DFT results

Q: What does hybrid DFT (HSE06) give for H interstitial near the amorphous HfO₂/amorphous Al₂O₃ interface (1.1 Å from interface 1 in a-Al₂O₃, bonded to 1 O for q = +1 and to 1 Al + 1 Hf for q = -1) (remark: one site in one model; a metastable level; this method missed its lab check; includes rebonding)?
A: The vertical trap level E_T − E_V(a-HfO₂) for charge 0 → -1 is 4.53 eV, the reorganization energy in the final charge state, q = 0 → -1 is 2.51 eV, the vertical trap level E_T − E_V(a-HfO₂) for charge -1 → 0 is 0.16 eV, the reorganization energy in the final charge state, q = -1 → 0 is 1.87 eV and the mass-weighted distortion ΔQ (0/-1) is 5.6 amu^½ Å.